Simulation summary

monoclinic sodium indium tungstate (NaInW<sub>2</sub>O<sub>8</sub>) [P2/c], P2/c order with 0% unlike pairs by PBEsol0 -> computed electronic band gap 5.51 eV
SnCsIBr<sub>2</sub> perovskite [P4/mmm], +2% uniaxial strain along [110], other dimensions held by DFT (PBEsol) -> computed electronic band gap 0.22 eV [measured: unstrained SnCsIBr2 (phase not stated): optical gap 1.65 eV (Tauc plot)]
ScVInC [P-6m2] by r2SCAN meta-GGA -> computed electronic band gap 0.00 eV
GeO2 [C2/c] by PBEsol+D3(BJ) -> computed electronic band gap 3.49 eV [measured: GeO2 (rutile, P42/mnm): band gap 4.6 eV]